Simulation summary

Calculations on Ag2Te2S [C2/m] (-1.5% uniaxial strain along [010]) with DFT (PBEsol) yield a density of states N(E) averaged over approximately EF ± 0.2 eV of 0.419 states/eV per atom, an energy relative to the unstrained structure of 0.212 meV per atom and a σ (uniaxial, tension positive) of -0.240 GPa.